compound & space group & theory & mean spin-splitting energy ⟨ΔE⟩ at E_F (r²SCAN) [meV] \\
\hline
SrPtGe3 & I4mm, no. 107 & r²SCAN with spin-orbit coupling & 125 \\
PbInNbS2 & Amm2, no. 38 & r²SCAN with spin-orbit coupling & 42 \\
La2NiIrSi2 & Imm2, no. 44 & r²SCAN with spin-orbit coupling & 122 \\
BaAu3Ge & I4mm, no. 107 & r²SCAN with spin-orbit coupling & 169 \\
BiAuTe3 & R3m, no. 160 & r²SCAN with spin-orbit coupling & 106 \\
NaAgBi & P6_3/mmc, no. 194 & symmetry alone (an inversion centre) & 0.000 \\
Ir2Te2IBr & Pmm2, no. 25 & r²SCAN with spin-orbit coupling & 32 \\
Nb2WHTe6 & Cm & r²SCAN with spin-orbit coupling & 41 \\